Simulation summary

Formula & Space group & Case & Functional & Result \\
\hline
Ti-Sn compound Ti$_{5}$Sn$_{3}$ & P6$_{3}$/mcm & Y at the Ti position (Y$_\text{Ti}$) (15-fold site), 1 in 20 & DFT-r2SCAN & electronic density of states near the Fermi level (within about 0.4 eV) 0.817 states/eV per atom \\
La-Pt-Ga compound LaPtGa$_{2}$ & Cmcm & (001) facet, 8.6 Å film & r²SCAN+SOC & electronic density of states near the Fermi level (within about 0.2 eV) 0.836 states/eV per atom \\
α-vanadia (100) & Pmmn & 7.1 Å film & DFT-HSE06 & valence band maximum below the vacuum level 9.10 eV \\
Co-Al compound CoAl$_{12}$ & Im$\bar{3}$ & (001) facet, 11.1 Å film & DFT-PBEsol & vacuum work function 4.08 eV \\
CsC$_{2}$N$_{5}$ (001) & C2/c & 6.0 Å film & DFT-r2SCAN & electron affinity (EA) 1.86 eV \\
Cd5Sn3Se8 & R-3m & neutral Cd vacancy (site 2 of 3), 32-atom cell, from the pure elements & DFT-PBEsol & formation energy 0.87 eV \\
rhombohedral Ba$_{2}$BiSbO$_{6}$ & - & - & AM05+U & calculated maximum gap around the Fermi energy 1.899 eV; calculated occupied-unoccupied gap 1.899 eV \\
lanthanum palladium platinum antimonide La$_{2}$Pd$_{5}$Pt$_{7}$Sb$_{2}$ & Fmm2 & - & MS1 & electronic density of states near the Fermi level (within about 0.4 eV) 0.377 states/eV per atom \\